PBEsol+D3(BJ) gives the gold tin antimonide AuSn$_{2}$Sb$_{2}$ in C222 (-1.5% strain applied along the [100] axis) a density of states within about 0.2 eV of the Fermi level of 0.471 states/eV per atom.

r2SCAN predicts that NbHfO4 in P-4m2, No. 115 has a density of states within about 0.2 eV of the Fermi level of 0.661 states/eV per atom.

TPSS predicts that the Cu-In-Bi compound Cu$_{4}$InBi in P$\bar{6}$m2 has a density of states within about 0.2 eV of the Fermi level of 0.315 states/eV per atom.

PBE gives the Pt-Au compound PtAu in P$\bar{6}$m2 (+0.75% isotropic strain within the (0001) plane) (remark: doubtful) a density of states within about 0.2 eV of the Fermi level of 0.523 states/eV per atom.